Relaxed structures from a DFT study of these cases:
- solid B3N9Cl6 (SMILES N#[N+]N1[B-](Cl)(Cl)N([N+]#N)[B-](Cl)(Cl)N([N+]#N)[B-]1(Cl)Cl); molecular crystal
- gaseous B3N9Cl6 (SMILES N#[N+]N1[B-](Cl)(Cl)N([N+]#N)[B-](Cl)(Cl)N([N+]#N)[B-]1(Cl)Cl)

They can include metastable forms, forms that only their symmetry keeps from distorting, and reference structures, such as a clean host or a free molecule. Many lattices were held, and may come from another functional.

The crystal (B3N9Cl6), relaxed in rev-vdW-DF2 with the lattice free:
{"group": "P2_1/c", "cell": {"a": 8.758, "b": 14.372, "c": 10.359, "beta": 100.11}, "sites": [["B", "4e", 0.1322, 0.6225, 0.3332], ["B", "4e", 0.2325, 0.0651, 0.8435], ["B", "4e", 0.296, 0.5548, 0.1402], ["Cl", "4e", 0.0397, 0.1146, 0.7896], ["Cl", "4e", 0.0732, 0.1242, 0.1549], ["Cl", "4e", 0.2332, 0.7284, 0.396], ["Cl", "4e", 0.2572, 0.5321, 0.9643], ["Cl", "4e", 0.3616, 0.1401, 0.9544], ["Cl", "4e", 0.4713, 0.6232, 0.1935], ["N", "4e", 0.0449, 0.6348, 0.0987], ["N", "4e", 0.0518, 0.1645, 0.477], ["N", "4e", 0.1508, 0.6032, 0.1854], ["N", "4e", 0.2185, 0.5347, 0.4068], ["N", "4e", 0.2711, 0.545, 0.5266], ["N", "4e", 0.3079, 0.0416, 0.7179], ["N", "4e", 0.317, 0.5559, 0.6347], ["N", "4e", 0.374, 0.1074, 0.6704], ["N", "4e", 0.434, 0.1668, 0.6274]]}

A free molecule (3 B, 6 Cl and 9 N atoms), relaxed in rev-vdW-DF2:
18
pbc="F F F"
N -2.558 -2.63 0.31
N 0.638 3.207 1.664
N 2.531 -0.887 -2.738
Cl -1.183 -0.639 2.823
Cl -2.403 1.627 1.229
Cl -0.916 -1.747 -2.547
Cl -1.12 1.258 -2.032
Cl 1.909 -1.353 1.337
Cl 2.965 1.251 0.141
N -1.936 -1.695 0.164
N 0.49 2.13 1.348
N 1.779 -0.608 -1.934
N -1.266 -0.647 0.015
N 0.314 0.934 1.02
N 0.956 -0.299 -1.048
B -1.142 0.321 1.283
B -0.6 -0.366 -1.409
B 1.542 0.143 0.375

A free molecule (3 B, 6 Cl and 9 N atoms), relaxed in rev-vdW-DF2:
18
pbc="F F F"
N -2.677 -2.535 0.286
N 0.685 3.206 1.62
N 2.501 -1.003 -2.725
Cl -1.146 -0.661 2.828
Cl -2.361 1.646 1.289
Cl -0.973 -1.696 -2.555
Cl -1.085 1.307 -1.996
Cl 1.935 -1.371 1.328
Cl 2.983 1.222 0.103
N -2.003 -1.633 0.154
N 0.528 2.124 1.326
N 1.759 -0.682 -1.929
N -1.275 -0.623 0.024
N 0.344 0.921 1.025
N 0.95 -0.325 -1.047
B -1.115 0.324 1.304
B -0.609 -0.342 -1.4
B 1.559 0.121 0.366
